reaction Ru(C2H5)Cp(CO)2* → Ru(cyclo[CCHCHCHCH])(C2H5)(CO)2* + H* on Ru(0001) precovered with 1.9 (Cp) per nm², 1.59 nm² surface supercell | harmonic transition-state theory on RPBE//rev-vdW-DF2 (remark: may be too fast, as any rise to the separated fragments isn't counted; the reactant is unbound in this method, so this means little) | lg(k_fwd/s⁻¹) at 200 °C 7.8 | lg(k_fwd/s⁻¹) at 300 °C 8.6 | lg(k_fwd/s⁻¹) at 400 °C 9.2
low-density non-crystalline InGaZnO4 (mass density 5.24 g/cm³), O atom (bonded to 2 In and 1 Ga at 1.89 to 2.18 Å), non-defective cell, melt-quench realization 3 | HSE06 on r²SCAN geometries (remark: such values missed their lab check; a learned potential made the glass) | ¹⁷O quadrupolar coupling constant C_Q 4.92 MHz